Relaxed structures from a DFT study of these cases:
- a single Rh adatom on bare Si(100), with buckled dimers (p(2×2))
- a 2-atom Rh cluster on bare Si(100), with buckled dimers (p(2×2))
- a 3-atom Rh cluster on bare Si(100), with buckled dimers (p(2×2))

They can include metastable forms and reference structures, such as a clean host or a free molecule. Learned potentials proposed many of the starting structures, and made any amorphous part.

A slab (H16Rh2Si56), relaxed in r2SCAN+rVV10 with the first 32 atoms held:
74
Lattice="10.8715 0 0 0 10.8715 0 0 0 27.7" pbc="T T F"
H 0.814 0.798 2.007
H 6.227 0.815 2
H 1.92 1.904 2.007
H 7.338 1.927 2
H 3.515 3.532 2.007
H 8.969 3.509 2
H 4.622 4.638 2.007
H 10.08 4.621 2
H 6.25 6.233 2.007
H 0.791 6.251 2
H 7.356 7.34 2.007
H 1.903 7.362 2
H 3.533 8.945 2
H 8.951 8.968 2.007
H 4.644 10.056 2
H 10.057 10.074 2.007
Si 0 0 2.928
Si 5.436 0 2.928
Si 2.718 2.718 2.928
Si 8.154 2.718 2.928
Si 0 5.436 2.928
Si 5.436 5.436 2.928
Si 2.718 8.154 2.928
Si 8.154 8.154 2.928
Si 4.077 1.359 4.287
Si 9.513 1.359 4.287
Si 1.359 4.077 4.287
Si 6.795 4.077 4.287
Si 4.077 6.795 4.287
Si 9.513 6.795 4.287
Si 1.359 9.513 4.287
Si 6.795 9.513 4.287
Si 2.707 0.007 5.624
Si 10.84 2.771 5.64
Si 8.17 5.417 5.626
Si 0.036 8.128 5.644
Si 5.404 8.191 5.639
Si 8.164 10.864 5.623
Si 5.46 2.689 5.655
Si 2.659 5.45 5.673
Si 1.32 1.374 6.906
Si 4.092 4.106 6.931
Si 6.8 6.801 6.887
Si 9.52 9.486 6.929
Si 3.995 9.507 7.035
Si 6.914 1.33 7.071
Si 9.524 4.129 7.078
Si 1.357 6.814 7.113
Si 10.839 0.021 8.228
Si 5.393 5.54 8.245
Si 8.187 8.092 8.238
Rh 5.053 2.422 8.333
Si 5.425 10.792 8.337
Si 2.671 2.458 8.477
Si 8.195 2.851 8.531
Si 10.865 5.486 8.519
Si 2.699 8.197 8.499
Rh 7.143 0.947 9.599
Si 6.782 9.306 9.641
Si 9.674 1.442 9.747
Si 6.878 4.405 9.738
Si 1.328 9.698 9.704
Si 1.436 4.068 9.756
Si 4.23 6.903 9.771
Si 9.648 7.065 9.832
Si 2.362 0.843 10.344
Si 4.72 1.185 10.44
Si 8.796 10.254 10.451
Si 4.937 3.477 10.57
Si 7.518 6.489 10.557
Si 3.225 5.083 10.829
Si 0.593 2.276 11.032
Si 10.516 8.822 11.175
Si 5.813 7.911 11.274

A slab (H16Rh2Si56), relaxed in PBEsol with the first 32 atoms held:
74
Lattice="10.8715 0 0 0 10.8715 0 0 0 27.7" pbc="T T F"
H 0.814 0.798 2.007
H 6.227 0.815 2
H 1.92 1.904 2.007
H 7.338 1.927 2
H 3.515 3.532 2.007
H 8.969 3.509 2
H 4.622 4.638 2.007
H 10.08 4.621 2
H 6.25 6.233 2.007
H 0.791 6.251 2
H 7.356 7.34 2.007
H 1.903 7.362 2
H 3.533 8.945 2
H 8.951 8.968 2.007
H 4.644 10.056 2
H 10.057 10.074 2.007
Si 0 0 2.928
Si 5.436 0 2.928
Si 2.718 2.718 2.928
Si 8.154 2.718 2.928
Si 0 5.436 2.928
Si 5.436 5.436 2.928
Si 2.718 8.154 2.928
Si 8.154 8.154 2.928
Si 4.077 1.359 4.287
Si 9.513 1.359 4.287
Si 1.359 4.077 4.287
Si 6.795 4.077 4.287
Si 4.077 6.795 4.287
Si 9.513 6.795 4.287
Si 1.359 9.513 4.287
Si 6.795 9.513 4.287
Si 2.708 0.003 5.615
Si 10.836 2.772 5.642
Si 8.179 5.415 5.627
Si 0.038 8.129 5.636
Si 5.405 8.192 5.639
Si 8.17 10.861 5.617
Si 5.455 2.684 5.661
Si 2.642 5.464 5.664
Si 1.328 1.373 6.891
Si 4.115 4.164 6.909
Si 6.809 6.803 6.881
Si 9.53 9.488 6.924
Si 3.977 9.492 7.028
Si 6.92 1.336 7.055
Si 9.534 4.134 7.087
Si 1.354 6.824 7.106
Si 10.869 0.012 8.228
Si 5.403 5.57 8.247
Si 8.194 8.101 8.23
Rh 5.022 2.472 8.299
Si 5.379 10.841 8.288
Si 2.65 2.428 8.506
Si 8.167 2.866 8.512
Si 0.02 5.482 8.524
Si 2.724 8.155 8.508
Rh 7.114 0.932 9.556
Si 6.744 9.324 9.593
Si 9.691 1.479 9.695
Si 1.329 9.641 9.702
Si 1.66 4.268 9.767
Si 6.824 4.369 9.758
Si 4.209 6.829 9.809
Si 9.652 7.065 9.813
Si 2.53 0.701 10.335
Si 8.842 10.253 10.317
Si 4.833 1.294 10.473
Si 4.758 3.63 10.531
Si 7.496 6.488 10.485
Si 0.846 2.264 10.628
Si 5.82 7.914 11.242
Si 10.5 8.82 11.182
Si 3.185 5.242 11.254

A slab (H16Rh2Si56), relaxed in rev-vdW-DF2 with the first 32 atoms held:
74
Lattice="10.8715 0 0 0 10.8715 0 0 0 27.7" pbc="T T F"
H 0.814 0.798 2.007
H 6.227 0.815 2
H 1.92 1.904 2.007
H 7.338 1.927 2
H 3.515 3.532 2.007
H 8.969 3.509 2
H 4.622 4.638 2.007
H 10.08 4.621 2
H 6.25 6.233 2.007
H 0.791 6.251 2
H 7.356 7.34 2.007
H 1.903 7.362 2
H 3.533 8.945 2
H 8.951 8.968 2.007
H 4.644 10.056 2
H 10.057 10.074 2.007
Si 0 0 2.928
Si 5.436 0 2.928
Si 2.718 2.718 2.928
Si 8.154 2.718 2.928
Si 0 5.436 2.928
Si 5.436 5.436 2.928
Si 2.718 8.154 2.928
Si 8.154 8.154 2.928
Si 4.077 1.359 4.287
Si 9.513 1.359 4.287
Si 1.359 4.077 4.287
Si 6.795 4.077 4.287
Si 4.077 6.795 4.287
Si 9.513 6.795 4.287
Si 1.359 9.513 4.287
Si 6.795 9.513 4.287
Si 2.702 0.009 5.629
Si 8.174 5.416 5.641
Si 0.041 8.124 5.648
Si 5.407 8.187 5.649
Si 8.176 10.862 5.631
Si 5.457 2.685 5.677
Si 10.832 2.774 5.659
Si 2.657 5.448 5.685
Si 1.317 1.371 6.925
Si 6.806 6.801 6.91
Si 9.526 9.477 6.943
Si 4.119 4.138 6.961
Si 3.974 9.493 7.038
Si 6.915 1.346 7.074
Si 9.517 4.129 7.117
Si 1.357 6.816 7.127
Si 5.401 5.567 8.286
Si 8.194 8.097 8.264
Si 5.421 10.822 8.273
Si 10.868 10.862 8.253
Rh 4.966 2.44 8.433
Si 2.72 8.165 8.535
Si 2.601 2.447 8.562
Si 8.169 2.837 8.572
Si 0.006 5.485 8.556
Si 6.751 9.309 9.641
Rh 7.048 0.891 9.682
Si 9.711 1.451 9.744
Si 1.618 4.279 9.84
Si 6.787 4.336 9.815
Si 4.192 6.834 9.845
Si 1.33 9.645 9.758
Si 9.631 7.055 9.86
Si 2.558 0.701 10.431
Si 8.826 10.269 10.481
Si 7.491 6.436 10.589
Si 4.867 1.33 10.682
Si 0.845 2.264 10.748
Si 4.729 3.645 10.709
Si 3.13 5.297 11.323
Si 5.81 7.909 11.295
Si 10.519 8.788 11.274

A slab (H16Rh3Si56, net moment 1 μB), relaxed in r2SCAN+rVV10 with the first 32 atoms held:
75
Lattice="10.8715 0 0 0 10.8715 0 0 0 27.7" pbc="T T F"
H 0.814 0.798 2.007
H 6.227 0.815 2
H 1.92 1.904 2.007
H 7.338 1.927 2
H 3.515 3.532 2.007
H 8.969 3.509 2
H 4.622 4.638 2.007
H 10.08 4.621 2
H 6.25 6.233 2.007
H 0.791 6.251 2
H 7.356 7.34 2.007
H 1.903 7.362 2
H 3.533 8.945 2
H 8.951 8.968 2.007
H 4.644 10.056 2
H 10.057 10.074 2.007
Si 0 0 2.928
Si 5.436 0 2.928
Si 2.718 2.718 2.928
Si 8.154 2.718 2.928
Si 0 5.436 2.928
Si 5.436 5.436 2.928
Si 2.718 8.154 2.928
Si 8.154 8.154 2.928
Si 4.077 1.359 4.287
Si 9.513 1.359 4.287
Si 1.359 4.077 4.287
Si 6.795 4.077 4.287
Si 4.077 6.795 4.287
Si 9.513 6.795 4.287
Si 1.359 9.513 4.287
Si 6.795 9.513 4.287
Si 2.703 0.013 5.64
Si 8.173 5.402 5.649
Si 0.056 8.109 5.625
Si 5.385 8.184 5.637
Si 8.185 10.854 5.588
Si 5.464 2.7 5.666
Si 10.838 2.771 5.673
Si 2.69 5.43 5.674
Si 6.834 6.852 6.881
Si 9.595 9.543 6.871
Si 6.918 1.311 6.995
Si 1.393 1.442 6.959
Si 4.113 4.119 7.006
Si 3.975 9.473 7.035
Si 9.488 4.098 7.132
Si 1.347 6.77 7.093
Si 8.288 8.156 8.134
Si 0.001 0.057 8.208
Si 5.485 10.747 8.219
Rh 5.103 2.254 8.303
Si 8.105 2.744 8.528
Si 0.02 5.432 8.528
Si 2.632 8.18 8.495
Si 2.741 2.269 8.718
Si 5.827 6.004 8.787
Rh 4.071 4.497 9.297
Si 6.867 9.356 9.523
Si 9.678 1.424 9.73
Si 9.511 6.954 9.709
Si 1.216 9.617 9.703
Rh 7.06 0.836 9.815
Si 1.642 4.261 9.847
Si 6.502 3.902 9.946
Si 3.827 6.817 10.011
Si 2.482 0.594 10.5
Si 4.739 1.36 10.535
Si 7.546 5.92 10.589
Si 8.84 10.264 10.553
Si 0.83 2.238 10.707
Si 5.929 7.598 10.686
Si 10.425 8.659 11.157
Si 3 5.219 11.534
Si 4.803 3.53 11.574

A slab (H16Rh3Si56, net moment 1 μB), relaxed in r2SCAN+rVV10 with the first 32 atoms held:
75
Lattice="10.8715 0 0 0 10.8715 0 0 0 27.7" pbc="T T F"
H 0.814 0.798 2.007
H 6.227 0.815 2
H 1.92 1.904 2.007
H 7.338 1.927 2
H 3.515 3.532 2.007
H 8.969 3.509 2
H 4.622 4.638 2.007
H 10.08 4.621 2
H 6.25 6.233 2.007
H 0.791 6.251 2
H 7.356 7.34 2.007
H 1.903 7.362 2
H 3.533 8.945 2
H 8.951 8.968 2.007
H 4.644 10.056 2
H 10.057 10.074 2.007
Si 0 0 2.928
Si 5.436 0 2.928
Si 2.718 2.718 2.928
Si 8.154 2.718 2.928
Si 0 5.436 2.928
Si 5.436 5.436 2.928
Si 2.718 8.154 2.928
Si 8.154 8.154 2.928
Si 4.077 1.359 4.287
Si 9.513 1.359 4.287
Si 1.359 4.077 4.287
Si 6.795 4.077 4.287
Si 4.077 6.795 4.287
Si 9.513 6.795 4.287
Si 1.359 9.513 4.287
Si 6.795 9.513 4.287
Si 5.461 2.714 5.596
Si 8.199 5.401 5.644
Si 2.68 5.476 5.62
Si 5.364 8.185 5.621
Si 8.156 0.062 5.658
Si 10.839 2.738 5.669
Si 0.033 8.113 5.663
Si 2.723 10.848 5.666
Si 4.069 4.081 6.83
Si 6.77 6.739 6.877
Si 9.381 9.333 6.937
Si 1.315 1.328 6.956
Si 6.724 1.406 7.068
Si 9.528 4.101 7.121
Si 1.385 6.793 7.099
Si 4.053 9.508 7.118
Rh 7.012 9.147 7.162
Si 2.777 2.694 8.11
Rh 8.587 0.393 8.21
Si 5.409 5.383 8.162
Si 5.405 0.054 8.491
Si 8.153 2.781 8.523
Si 0.056 5.437 8.506
Si 2.736 8.127 8.523
Si 0.187 0.372 8.793
Si 7.903 7.654 8.782
Rh 9.855 9.12 9.257
Si 1.499 3.963 9.602
Si 4.036 1.532 9.692
Si 6.601 4.085 9.683
Si 4.276 6.778 9.678
Si 7.034 9.75 9.769
Si 1.265 9.242 10.026
Si 9.858 6.817 10.112
Si 9.28 1.499 10.251
Si 3.545 4.708 10.468
Si 7.714 5.986 10.542
Si 2.147 0.435 10.55
Si 0.578 2.096 10.694
Si 6.188 7.733 10.729
Si 5.044 3.098 11.207
Si 8.857 10.237 11.17
Si 10.634 8.426 11.675

A slab (H16Rh3Si56), relaxed in PBEsol with the first 32 atoms held:
75
Lattice="10.8715 0 0 0 10.8715 0 0 0 27.7" pbc="T T F"
H 0.814 0.798 2.007
H 6.227 0.815 2
H 1.92 1.904 2.007
H 7.338 1.927 2
H 3.515 3.532 2.007
H 8.969 3.509 2
H 4.622 4.638 2.007
H 10.08 4.621 2
H 6.25 6.233 2.007
H 0.791 6.251 2
H 7.356 7.34 2.007
H 1.903 7.362 2
H 3.533 8.945 2
H 8.951 8.968 2.007
H 4.644 10.056 2
H 10.057 10.074 2.007
Si 0 0 2.928
Si 5.436 0 2.928
Si 2.718 2.718 2.928
Si 8.154 2.718 2.928
Si 0 5.436 2.928
Si 5.436 5.436 2.928
Si 2.718 8.154 2.928
Si 8.154 8.154 2.928
Si 4.077 1.359 4.287
Si 9.513 1.359 4.287
Si 1.359 4.077 4.287
Si 6.795 4.077 4.287
Si 4.077 6.795 4.287
Si 9.513 6.795 4.287
Si 1.359 9.513 4.287
Si 6.795 9.513 4.287
Si 5.463 2.712 5.59
Si 8.203 5.398 5.637
Si 2.683 5.473 5.618
Si 5.348 8.191 5.606
Si 8.158 0.067 5.656
Si 10.839 2.741 5.666
Si 0.044 8.105 5.657
Si 2.726 10.848 5.66
Si 4.075 4.079 6.832
Si 6.767 6.75 6.848
Si 1.313 1.324 6.948
Si 9.379 9.329 6.92
Si 6.72 1.412 7.073
Si 9.531 4.103 7.119
Si 1.394 6.79 7.097
Rh 6.99 9.172 7.116
Si 4.056 9.513 7.115
Si 2.776 2.69 8.111
Rh 8.586 0.379 8.205
Si 5.424 5.387 8.155
Si 5.401 0.057 8.487
Si 8.16 2.772 8.51
Si 0.059 5.441 8.5
Si 2.745 8.125 8.513
Si 7.916 7.664 8.741
Si 0.18 0.361 8.775
Rh 9.873 9.097 9.229
Si 1.497 3.966 9.595
Si 4.053 1.549 9.694
Si 6.597 4.063 9.671
Si 4.299 6.793 9.662
Si 7.061 9.766 9.728
Si 1.271 9.229 10.018
Si 9.874 6.819 10.115
Si 9.274 1.49 10.25
Si 3.568 4.703 10.404
Si 2.154 0.432 10.515
Si 7.719 5.981 10.487
Si 0.582 2.09 10.677
Si 6.213 7.747 10.709
Si 8.89 10.203 11.143
Si 5.051 3.104 11.227
Si 10.642 8.429 11.682

A slab (H16Rh3Si56), relaxed in rev-vdW-DF2 with the first 32 atoms held:
75
Lattice="10.8715 0 0 0 10.8715 0 0 0 27.7" pbc="T T F"
H 0.814 0.798 2.007
H 6.227 0.815 2
H 1.92 1.904 2.007
H 7.338 1.927 2
H 3.515 3.532 2.007
H 8.969 3.509 2
H 4.622 4.638 2.007
H 10.08 4.621 2
H 6.25 6.233 2.007
H 0.791 6.251 2
H 7.356 7.34 2.007
H 1.903 7.362 2
H 3.533 8.945 2
H 8.951 8.968 2.007
H 4.644 10.056 2
H 10.057 10.074 2.007
Si 0 0 2.928
Si 5.436 0 2.928
Si 2.718 2.718 2.928
Si 8.154 2.718 2.928
Si 0 5.436 2.928
Si 5.436 5.436 2.928
Si 2.718 8.154 2.928
Si 8.154 8.154 2.928
Si 4.077 1.359 4.287
Si 9.513 1.359 4.287
Si 1.359 4.077 4.287
Si 6.795 4.077 4.287
Si 4.077 6.795 4.287
Si 9.513 6.795 4.287
Si 1.359 9.513 4.287
Si 6.795 9.513 4.287
Si 5.463 2.711 5.605
Si 2.683 5.472 5.629
Si 5.366 8.183 5.633
Si 8.16 0.057 5.668
Si 10.842 2.733 5.683
Si 8.201 5.399 5.652
Si 0.043 8.105 5.671
Si 2.724 10.847 5.675
Si 4.071 4.077 6.851
Si 6.771 6.731 6.898
Si 1.319 1.322 6.984
Si 9.398 9.335 6.957
Si 6.725 1.406 7.097
Si 9.53 4.1 7.136
Si 1.391 6.787 7.121
Si 4.052 9.506 7.134
Rh 7.023 9.142 7.202
Si 2.784 2.692 8.15
Si 5.413 5.372 8.196
Rh 8.615 0.39 8.251
Si 5.391 0.058 8.519
Si 8.15 2.785 8.54
Si 0.058 5.43 8.533
Si 2.744 8.121 8.549
Si 0.2 0.368 8.837
Si 7.907 7.63 8.832
Rh 9.88 9.087 9.291
Si 1.495 3.954 9.647
Si 4.047 1.541 9.747
Si 6.591 4.063 9.727
Si 4.284 6.77 9.713
Si 7.016 9.744 9.803
Si 1.288 9.219 10.081
Si 9.883 6.787 10.179
Si 9.255 1.511 10.318
Si 3.537 4.705 10.533
Si 2.163 0.425 10.617
Si 7.716 5.963 10.598
Si 0.577 2.091 10.765
Si 6.178 7.729 10.819
Si 8.867 10.207 11.194
Si 5.06 3.082 11.306
Si 10.674 8.388 11.764
